First-principles data

diamond cubic Si [Fd3̄m], substitutional In adjacent to substitutional S (In_Si–S_Si), charge 0, spin 1/2, about C3v symmetry, nucleus: Si with 4 Si at 2.35 to 2.37 Å, 3.76 Å from the atom with the most spin, mean of 6 alike; r²SCAN on HSE06 geometries (remark: probably depends on the cell's size; the isotropic part lacks core polarization); A_iso(²⁹Si) -18.5 MHz; A_dip(²⁹Si) (A∥ = A_iso + 2A_dip) -1.02 MHz